[DFT-r2SCAN] Hf3ZrN (space group #31): formation energy = -0.84 eV/atom